Crystal, Symmetry, Case, experiment, Theory, Remark, Result
SnAt2, P63mc, -, -, GAM, -, mh* (harmonic average over directions) 0.479 m₀
Mg2TaN3, "Cmce, No. 64", -, -, WC, -, mh* (harmonic average over directions) 1.254 m₀
Pb4Sn3S6Se, "Cm, No. 8", -, -, r2SCAN, -, mh* (harmonic average over directions) 0.175 m₀
C7H5NO5, "P-1, No. 2", +0.8% isotropic strain within the (100) plane, -, r²SCAN+D3(BJ), -, mh* (harmonic average over directions) 2.874 m₀
C6H6BrN, P21/m, at 3 GPa, -, PBEsol+D3, doubtful, mh* (harmonic average over directions) 3.056 m₀
Sc3Ga2Al3P8, Cmm2, +0.8% biaxial strain in the (001) plane, -, r2SCAN, -, mh* (harmonic average over directions) 1.475 m₀; energy relative to the unstrained structure 0.752 meV atom⁻¹; mean biaxial stress (tension positive) 0.724 GPa
Sb2O3 (antimony(III) oxide), "P2_1/m, No. 11", at 8 GPa, -, r²SCAN+D3(BJ), doubtful, mh* (harmonic average over directions) 0.735 m₀
ZnTe (zinc telluride), "P6_422, No. 181", at 8 GPa, ZnTe (phase not stated) at ambient pressure: hole mass = 0.6 m_e (directional geometric average mass), r2SCAN, doubtful, mh* (harmonic average over directions) 0.283 m₀